Simulation summary

CdGaSbSe in R3m, (11-20) surface, 19.4 Å film by vdW-DF3-opt2 (remark: doubtful: it includes the strain energy of another functional's geometry) → surface energy σ 0.47 J m⁻²
Ni4Au3In2 in C2/m by HSE06 hybrid DFT → density of states N(E) averaged over approximately E_F ± 0.4 eV 0.334 states/eV per atom
HfTiSi in P-62m by r²SCAN+SOC → density of states N(E) averaged over approximately E_F ± 0.2 eV 0.469 states/eV per atom
DyZnAl in P-62m by MACE-MPA-0 (machine-learned potential) → mean atomic volume 20.4 Å3/atom
VMoPt4Si6 in Pm, neutral Si vacancy (site 5 of 6), 24-atom cell, from the pure elements by DFT (PBEsol) → defect formation energy 3.40 eV
CaMn4Ge6 in I-42m, (001) surface, 13.1 Å film by r2SCAN meta-GGA (remark: doubtful) → surface energy σ 0.77 J m⁻²
AuSn5Sb4 in I4/mmm, (100) surface, 6.4 Å film by r2SCAN meta-GGA → calculated electronic band gap 0.00 eV
LaAg2O4 in I4_1/a, neutral interstitial He atom, 28-atom cell, from the pure elements by MACE-MPA-0 (machine-learned potential) → defect formation energy 0.78 eV
CaNiIn2 in Cmcm, (001) surface, 11.3 Å film by r2SCAN meta-GGA → density of states N(E) averaged over approximately E_F ± 0.2 eV 0.625 states/eV per atom
VSnS3Te in P3m1, neutral S-on-Te antisite, 24-atom cell by rVV10 → density of states N(E) averaged over approximately E_F ± 0.4 eV 0.457 states/eV per atom, spin polarization near E_F 66.89 %, net spin magnetic moment per cell 4.571 μ_B, largest on-site spin moment 1.240 μ_B
Pd2GeO6 in C2/m, sheet, 1 layer by rVV10 → formation enthalpy -0.79 eV atom⁻¹
CuAl2Se4 in I-42m, (101) surface, 14.3 Å film by DFT-LDA (remark: doubtful: it includes the strain energy of another functional's geometry) → surface energy σ 0.79 J m⁻²
KNa4I5 in Immm, (100) surface, 6.9 Å film by r2SCAN meta-GGA → surface energy σ 0.25 J m⁻²
AlBNP in P3m1, (11-20) surface, 9.5 Å film by HSE06 hybrid DFT → calculated electronic band gap 2.42 eV
W3MoSi2C6 in P3m1, neutral Si-site vacancy (site 1 of 2), 48-atom cell by DFT (PBEsol) → density of states N(E) averaged over approximately E_F ± 0.4 eV 0.435 states/eV per atom
Mg2Y3In in P-3m1, (11-20) surface, 10.6 Å film by optB86b-vdW (remark: doubtful: it includes the strain energy of another functional's geometry) → surface energy σ 1.14 J m⁻²